Within DFT (r2SCAN), Ca6ZrO8 (space group Fm-3m) is found to have a lattice thermal conductivity along the a axis at room temperature from the Boltzmann transport equation with r2SCAN of 7.47 W m⁻¹ K⁻¹, a lattice thermal conductivity along the b axis at room temperature (BTE, r2SCAN) of 7.47 W m⁻¹ K⁻¹, a lattice thermal conductivity along [001] at room temperature obtained by solving the BTE with r2SCAN force constants of 7.47 W m⁻¹ K⁻¹, a cutoff MFP giving half of the total lattice thermal conductivity at room temperature by the BTE with the r2SCAN meta-GGA of 62.6 nm, a direction-averaged phonon thermal conductivity of the isotopically pure crystal at room temperature from the Boltzmann transport equation with r2SCAN of 7.55 W m⁻¹ K⁻¹ and a four-phonon (4ph) share of scattering among the phonons responsible for heat transport at room temperature from the Peierls–Boltzmann equation in r2SCAN of 4.5 %.